unpassivated clean GaSb(110) surface, reaction As(CH3)3(g) → As(CH3)2* + CH3* (dissociative adsorption; As(CH3)2 goes to the Sb atom and CH3 to the Ga atom) at two bonded surface atoms (bare Ga and bare Sb), A = 1.58 nm² per surface cell; r2SCAN+rVV10; TS distance between the As and Sb atoms that become bonded 3.21 angstrom; TS distance between the C and Ga atoms that become bonded 2.10 angstrom; d(As–C) at the TS (bond cleaved) 2.85 angstrom; lower bound on the imaginary frequency of the transition state 52 1/cm